{"compound": "HBr-mediated Ga–As bond scission in the GaAs model cluster Ga(OH)2(H2O)-AsH2 in water", "system": "3 additional explicit water molecules, 1 M preassociated etchant, incoming ligand binds to the metal first", "method": "ωB97M-V/SMD//B3LYP-D4", "remark": "this method missed its lab check; the change with temperature is unreliable; the metal has fewer neighbors than in many solids, so may react far more easily than its film; the metal may hold too few waters; ωB97M-V's barriers on metals are below measured ones", "Δ‡G at 80 °C (greatest increase from the reactants or any preceding local minimum) [kJ mol⁻¹]": 79.8, "log₁₀(k_TST/s⁻¹) per bond (80 °C, [preassociated etchant] = 1 M)": 1.1}
{"compound": "Si–N bond-breaking reaction between OH⁻ and a cluster mimicking silicon nitride (Si(OH)3-NH2) under aqueous conditions", "system": "3 additional explicit water molecules, 1 M etchant, associative mechanism", "method": "ωB97M-V/SMD//B3LYP-D4", "remark": "this method missed its lab check; the change with temperature is unreliable; ωB97M-V's Si-N barriers are far below those from measured etch rates", "Δ‡G at 80 °C (greatest increase from the reactants or any preceding local minimum) [kJ mol⁻¹]": 52.6, "log10 of the pseudo-first-order Eyring rate constant per bond in s⁻¹ at 80 °C and 1 mol/L etchant": 5.1}